BEEF-vdW run on Y2Pt3ZnGa4 [P-4m2, #115], neutral gallium-site vacancy (site 3 of 3), 30-atom cell, from the pure elements (remark: doubtful: it includes the strain energy of another functional's geometry) finished: E_form = 0.8 eV